First-principles data

rutile GeO2 in P4_2/mnm, #136, H–As defect pair (H_i–As_Ge), charge +1, spin 1/2, about C1 symmetry, nucleus: Ge with 6 O at 1.85 to 1.91 Å, 3.41 Å from the atom with the most spin
functional: HSE
remark: this charge is never the stable one
quadrupole coupling eQVzz/h of ⁷³Ge: 17.2 MHz
field-gradient asymmetry η: 0.54
net spin on the atom (in its Voronoi cell): 0.006 electrons
net s spin on the atom (in its PAW sphere): 0.004 electrons
net p spin on the atom (in its PAW sphere): 0.002 electrons
net d spin on the atom (in its PAW sphere): 0.001 electrons

beta-Si3N4 in P63/m, Ge on Si's site next to P on Si's site, charge 0, spin 1/2, about C1 symmetry, nucleus: Ge with 4 N at 1.86 to 2.02 Å, part of the defect and with the most spin
functional: HSE
remark: this charge is never the stable one
quadrupole coupling eQVzz/h of ⁷³Ge: 30.0 MHz
field-gradient asymmetry η: 0.54
net spin on the atom (in its Voronoi cell): 0.373 electrons
net s spin on the atom (in its PAW sphere): 0.180 electrons
net p spin on the atom (in its PAW sphere): 0.096 electrons
net d spin on the atom (in its PAW sphere): 0.014 electrons

α-Al2O3 in R-3c, #167, Ge–Ge defect pair (Ge_Al–Ge_Al), charge +1, spin 1/2, about C3 symmetry, nucleus: Ge with 3 O at 1.89 Å, part of the defect and with the most spin
functional: r2SCAN on HSE06 geometries
remark: this charge is never the stable one
quadrupole coupling eQVzz/h of ⁷³Ge: -18.4 MHz
net spin on the atom (in its Voronoi cell): 0.407 electrons

β-Ga2O3 in C2/m, #12, Ge–Fe defect pair (Ge_Ga–Fe_Ga), charge 0, spin 2, on the Ga site with 4 O at a mean 1.84 Å and the Ga site with 6 O at a mean 2.00 Å, about C1 symmetry, nucleus: Ge with 4 O at 1.73 to 1.78 Å, part of the defect, 3.32 Å from the atom with the most spin
functional: DD-PBE0 on HSE06 geometries
quadrupole coupling eQVzz/h of ⁷³Ge: 27.5 MHz
net spin on the atom (in its Voronoi cell): 0.003 electrons